First-principles data

tetragonal ordered AlP0.25As0.25Sb0.5 [I-42m, #121] / PET-OMat-S+D3(BJ) (machine-learned potential) / volume 25.1 Å³ per atom